Calculated properties

## a-As2Se3, reaction As-Se + HCl → As-Cl + H-Se of one molecule with one As-Se bond, one site chosen for a low-lying TS, d(As–Se) = 2.42 Å, ∠As–Se–As = 105°, 3 Se on the attacked As, 2 As on the leaving Se
rev-vdW-DF2 on r²SCAN+rVV10 geometries results
remark: not checked against measurements; a learned potential made the glass
energy of the molecule beside the bond before it reacts (relative to the free gas and the empty glass): -0.42 eV

## borophosphosilicate glass (BPSG) with 3 B and 2 P atoms per 14 Si atoms (Si28B6P4O75 cell), reaction B-O + CH3OH → B-OCH3 + H-O of one molecule with one B-O bond, for one 1.35 Å bond taken as typical, with O (linking 1 B and 1 Si at 149°) displaced from the attacked B (3-fold coordinated by O)
r²SCAN+rVV10 results
remark: not checked against measurements; the glass is a bond-switching model; the energy may include a settling of the glass
energy of the molecule beside the bond before it reacts (relative to the free gas and the empty glass): -0.09 eV